First-principles data

- GaN, gadolinium incorporated on the gallium sublattice, charge-neutral: hybrid DFT (HSE06) (remark: from a small supercell, whose images affect the defect strongly) interatomic separation r(Gd-N) for the 3 N atoms closest to Gd 2.17 Å, harmonic gadolinium–nitrogen stretch constant for the 3 closest nitrogen atoms 11.9 eV/Å², d(Gd–N) for the 4th nearest N atom 2.21 Å, k_stretch(Gd–N) for the 4th nearest N 10.1 eV/Å²